Computed values

Compound, Symmetry, System, Theory, Result
ZnCoTe2, P-4m2, +3% biaxial strain in the (001) plane, DFT-PBEsol, max. Γ phonon freq. (computed cell) 236.1 1/cm; max. atomic spin moment m_s 1.668 μ_B; energy relative to the unstrained structure 8.007 meV per atom; direction-averaged in-plane stress σ_ip (positive for tension) 1.639 GPa
Sb, Pm-3m, -, DFT-r2SCAN, max. Γ phonon freq. (computed cell) 85.79 1/cm
Sr2ZrTiO6, P4/mbm, -, MACE-MPA-0 (machine-learned potential), max. Γ phonon freq. (computed cell) 794.7 1/cm; relative energy vs. I4/m ordering -0.473 meV per atom
WTeMoO9, P-3m1, P-3m1 order with 100% unlike pairs, PET-OMat-S (machine-learned potential), max. Γ phonon freq. (computed cell) 985.8 1/cm; relative energy vs. P3m1 ordering -0.238 meV per atom